- BaMgCu2 (No. 194): r²SCAN minimum Mg–Cu interatomic distance 2.64 Å, minimum Ba–Cu interatomic distance 3.12 Å
- Na4TaNb3N8 (No. 166): r²SCAN minimum Ta–N interatomic distance 2.10 Å, minimum Nb–N interatomic distance 2.11 Å, minimum Na–N interatomic distance 2.49 Å
- BaMgPd2Zn2 (No. 164): r²SCAN minimum Pd–Zn interatomic distance 2.56 Å, minimum Mg–Pd interatomic distance 2.88 Å, minimum Ba–Zn interatomic distance 3.56 Å
- Rb2PbTeS (No. 11): r2SCAN+rVV10 minimum Pb–S interatomic distance 2.55 Å, minimum Pb–Te interatomic distance 3.10 Å, minimum Rb–S interatomic distance 3.21 Å
- Y4Mg2C (No. 65): r²SCAN minimum Y–C interatomic distance 2.39 Å, first-neighbor distance r(Mg–Mg) 3.32 Å
- C6H13O3PSe (No. 9): r2SCAN+rVV10 minimum C–H interatomic distance 1.09 Å, minimum C–O interatomic distance 1.46 Å, minimum P–O interatomic distance 1.47 Å, first-neighbor distance r(C–C) 1.53 Å, minimum C–Se interatomic distance 1.97 Å
- cesium lanthanum sulfate (No. 14): r²SCAN minimum S–O interatomic distance 1.47 Å, minimum La–O interatomic distance 2.48 Å, minimum Cs–O interatomic distance 3.20 Å
- Ag3TcI2Cl6 (C2/m): r2SCAN+rVV10 minimum Tc–Cl interatomic distance 2.34 Å, minimum Ag–I interatomic distance 2.75 Å, minimum Ag–Cl interatomic distance 2.80 Å
- KZnMnCl5 (No. 15): r2SCAN+U+rVV10 minimum Zn–Cl interatomic distance 2.26 Å, minimum Mn–Cl interatomic distance 2.43 Å, minimum K–Cl interatomic distance 3.06 Å
- C8H16HgN6S2 (No. 15): r2SCAN+rVV10 minimum N–H interatomic distance 1.02 Å, minimum C–H interatomic distance 1.09 Å, minimum C–N interatomic distance 1.16 Å, minimum C–S interatomic distance 1.72 Å, minimum Hg–C interatomic distance 2.06 Å
- Ag2PbHgBr6 (No. 146): r2SCAN+rVV10 minimum Hg–Br interatomic distance 2.76 Å, minimum Ag–Br interatomic distance 2.80 Å, minimum Pb–Br interatomic distance 2.96 Å
- ScPd2Zn3 (P6/mmm): r²SCAN first-neighbor distance r(Zn–Zn) 2.54 Å, minimum Pd–Zn interatomic distance 2.61 Å, minimum Sc–Pd interatomic distance 2.93 Å
- NbRu2Ir (No. 123): r²SCAN minimum Nb–Ru interatomic distance 2.74 Å, minimum Ru–Ir interatomic distance 2.74 Å
- Sr5Ca2Mg (No. 55): r²SCAN minimum Sr–Mg interatomic distance 3.69 Å, minimum Sr–Ca interatomic distance 3.94 Å
- YMgIn (No. 194): r²SCAN minimum Mg–In interatomic distance 2.83 Å, minimum Y–Mg interatomic distance 3.36 Å
- MgZrFe4 (No. 216): r²SCAN first-neighbor distance r(Fe–Fe) 2.47 Å, minimum Mg–Fe interatomic distance 2.91 Å, minimum Zr–Fe interatomic distance 2.91 Å